Simulation summary

- amorphous HfO<sub>2</sub>/amorphous InGa<sub>3</sub>Zn<sub>2</sub>O<sub>8</sub> heterostructure, added F atom (bonded to 1 Zn at 2.12 Å and 1 Hf at 2.12 Å with an angle of 124°; at the interface) at an O vacancy with added 2 F (charge 0; 0.3 Å into the amorphous HfO2 from the interface) in a stack: r2SCAN ΔSCF on HSE06 geometries (remark: atoms' shifts narrowly missed their lab check; one small model of the interface) F 1s core-electron binding energy (CEBE) relative to E<sub>v</sub> of amorphous InGa<sub>3</sub>Zn<sub>2</sub>O<sub>8</sub>, after one-point calibration to experiment 683.06 eV
- diamond cubic silicon in No. 227, gallium-platinum pair (GaSi–PtSi), q = -1: r2SCAN (remark: such values missed their lab check; the ground state's spin is unsure; one k-point can split like atoms by about 0.3 eV; the frozen core may make Si's shifts 10 to 20% too large) initial-state chemical shift of the Si 2p binding energy with respect to the defect-free host, averaged over 2 atoms located 4.0 Å from the center of the defect -0.40 eV, mean Si 2p BE shift vs. defect-free bulk in the initial-state approximation (2 atoms 4.1 Å from the defect centre, lower-valued of 2 groups at this distance) -0.41 eV, initial-state chemical shift of the silicon 2p binding energy, referenced to the perfect lattice, for the atom with the higher value of 2 distinct kinds lying 4.1 Å from the centre of the defect -0.33 eV, Si 2p binding energy shift from the defect-free crystal in the initial-state approximation, for one atom 4.7 Å from the defect centre (lower value of 2 site types at this distance) -0.31 eV, initial-state Si 2p core-level binding energy shift relative to the pristine crystal, averaged over 2 atoms at 4.7 Å from the defect center (higher value of 2 inequivalent site types at that distance) -0.20 eV
- amorphous In-Ga-Zn oxide (In:Ga:Zn = 1:1:2), Ga atom (bonded to 4 O and 1 H; to 4 O without the defect; 1.74 Å from the defect) at interstitial H (charge -1; as H on metal; nearest metals Zn at 1.7 Å, Ga at 1.7 Å, Zn at 2.6 Å, Ga at 3.2 Å and In at 3.3 Å): r2SCAN (remark: not checked against measurements; a learned potential made the glass; usually not the lowest form at this charge; includes a lasting rearrangement of the glass; without the cell's charged background, about 0.2 eV higher per unit of positive charge; with the core hole its sign may differ) Ga 1s binding energy shift in the initial-state approximation, relative to the Ga mean in the pristine film -0.20 eV, ΔE<sub>B</sub>(Ga 1s, initial state) with respect to the same site in the defect-free cell -0.13 eV
- ZB indium phosphide, nitrogen-oxygen pair (NP–OP), charge 0, spin 1/2, about Cs symmetry, nucleus: P with 4 In at 2.55 to 2.60 Å, 4.44 Å from the atom with the most spin, mean of 2 alike: HSE06 (remark: the isotropic part lacks core polarization) ³¹P principal hyperfine coupling constant (smallest in magnitude) 45.2 MHz, ³¹P principal hyperfine coupling constant (intermediate in magnitude) 45.8 MHz, ³¹P A-tensor principal component of greatest magnitude 57.9 MHz
- hydroxylated monoclinic HfO<sub>2</sub>(001) (bridging OH density 7.6 nm⁻²), band of the O-H stretch of hydrogen-bonded OH bonded to two Hf (the higher in wavenumber of 2 such; one mode per cell) at the reacting site after the step O-H* + O-HfCl3* → (O)2HfCl2* + HCl (earlier: HfCl4 binds at O-H and loses Cl as HCl; one surface proton had also moved), cell area 1.1 nm²: rev-vdW-DF2 (remark: not checked against measurements; the product may have lower forms) I<sub>IR</sub> per cell (E ⊥ surface) 2.5 km/mol
- dissociation of adsorbed HCOOH into HCOO* and H* on Ru(10-15) carrying 0.6 p-cymene per nm², 1.69 nm² cell, cymene: p-cymene: rev-vdW-DF2 (remark: this method missed its lab check on clean surfaces' barriers; the search may have missed a lower arrangement of the layer) reverse reaction barrier with respect to separately adsorbed products 1.76 eV
- α-gallium nitride, manganese-scandium pair (MnGa–ScGa), charge -1, spin 5/2, about Cs symmetry, nucleus: Ga with 4 N at 1.90 to 1.96 Å, 3.18 Å from the atom with the most spin, mean of 2 alike: PBEsol on HSE06 geometries (remark: the isotropic part lacks core polarization) Fermi contact term for ⁶⁹Ga 11.5 MHz, anisotropic part (A∥ − a<sub>iso</sub>)/2 of the ⁶⁹Ga hyperfine interaction 0.57 MHz
- the reaction TiCpCl3* → TiCl3* + (Cp)* on Si-terminated C54-TiSi2(111) precovered with 17.6 Ti per nm², 1.36 nm² cell: RPBE//rev-vdW-DF2 (remark: DFT didn't follow the whole path) energy of the activated complex relative to the reactant in the gas phase -1.73 eV
- MoN (molybdenum mononitride) in No. 62, bromine diffusing interstitially, at the energy minimum Br displaces one N atom and sits on its lattice site: PBEsol on rescaled r2SCAN geometries (remark: not checked against measurements; the small cell strains the interstitial, raising its energy; the small cell strains the saddle, raising its energy; one hop wasn't confirmed by a DFT saddle, so a barrier may be higher; a lower path may have been missed) classical energy barrier to three-dimensional migration (no ZPE) 5.16 eV, 3D diffusion barrier with r2SCAN zero-point correction 5.15 eV
- OH-terminated m-ZrO<sub>2</sub>(-111) (4.5 bridging OH nm⁻²), surface Zr atom (bonded to 6 O, and to O of the adsorbate; 1.6 Å below the adsorbate-free surface's top heavy atom) beside intact adsorbed N2O, θ = 0.75 nm⁻²: r2SCAN ΔSCF on r2SCAN+rVV10 geometries (remark: its lab check passed, but had no case like this; less sure for a transition metal in a compound) Zr 3d5/2 CLS relative to the substrate component -0.18 eV, initial-state Zr 3d5/2 chemical shift referenced to the substrate signal -0.30 eV, final-state (screening) contribution to the Zr 3d5/2 binding energy shift from the substrate line 0.12 eV
- alpha-alumina in No. 167, fluorine-zirconium pair (FO–ZrAl), charge +1, spin 1/2, about C1 symmetry, nucleus: Al with 6 O at 1.83 to 1.98 Å, 3.56 Å from the atom with the most spin: PBEsol on HSE06 geometries (remark: the isotropic part lacks core polarization) isotropic ²⁷Al HFCC 18.6 MHz, axial part b of the aluminum-27 hyperfine interaction (A∥ = A<sub>iso</sub> + 2b) 1.01 MHz
- 4H-silicon carbide, boron-scandium pair (BC–ScSi), 4H polytype, charge -1, spin 1/2, on the hexagonal site of C and the quasi-cubic site of Si, about Cs symmetry, nucleus: Si with 4 C at 1.88 to 1.89 Å, 3.28 Å from the atom with the most spin: DD-PBE0 on HSE06 geometries spin density integrated over the atom's Voronoi cell 0.002 electrons
- InGaZnO<sub>4</sub> (amorphous, surface OH: 6.9 nm⁻²), band of the Si-H stretch of SiH3 bonded to O (the 3rd highest in wavenumber of 3 such; one mode per cell) at the reacting site before the step O-SiH3* + H2O → O-SiH2(OH)* + H2 (earlier: SiH3(NiPr2) binds at O-H and loses NiPr2 as HNiPr2), cell area 1.2 nm²: PBEsol (remark: not checked against measurements; one small patch, and a learned potential made the glass) I<sub>IR</sub> per cell (E ⊥ surface) 0.1 km/mol
- amorphous indium gallium oxide with an atomic In:Ga ratio of 1:5, O atom (of a hydroxyl; neighbours Ga at 1.84 Å (which has 4 O), In at 2.10 Å (6 O); H at 0.987 Å; 0.99 Å from the defect) at interstitial H (charge -1; as a hydroxyl; nearest metals Ga at 2.2 Å, In at 2.6 Å, Ga at 2.8 Å, Ga at 2.8 Å and Ga at 3.1 Å): r2SCAN (remark: not checked against measurements; a learned potential made the glass; metals trap two of the electrons, and in HSE06 such forms are almost never as stable as charge +1; includes a lasting rearrangement of the glass; without the cell's charged background, about 0.2 eV higher per unit of positive charge; with the core hole its sign may differ) O 1s binding energy shift in the initial-state approximation, relative to the O mean in the pristine film -0.13 eV, ΔE<sub>B</sub>(O 1s, initial state) with respect to the same site in the defect-free cell 0.27 eV
- bare bixbyite-type Y<sub>2</sub>O<sub>3</sub>(111), reaction Y* + 3 Hdmae(g) → Y vacancy holding 3 H + Y(dmae)3(g) (dmae = 2-dimethylaminoethoxide) at a top Y atom (originally bonded to 5 O), 1.94 nm² surface cell: rev-vdW-DF2//r2SCAN+rVV10 (remark: r2SCAN+rVV10 missed its lab check on which materials etch) overall energy of reaction per atom etched -0.30 eV
- elementary step SiHCH<sub>3</sub>* → CH<sub>3</sub>* + SiH* over (Ni,Si)-terminated NiSi(010) indexed with b < a < c: harmonic transition-state theory on rev-vdW-DF2 (remark: this method missed its lab check on barriers) log10 of the rate constant of the forward reaction in s⁻¹ at 200 °C 3.6, log10 of the rate constant of the forward reaction in s⁻¹ at 300 °C 5.1, log10 of the rate constant of the forward reaction in s⁻¹ at 400 °C 6.2, log₁₀(k_−1/s⁻¹), reverse step, per site with θ = 1 for each reacting adsorbate, T = 300 °C 4.6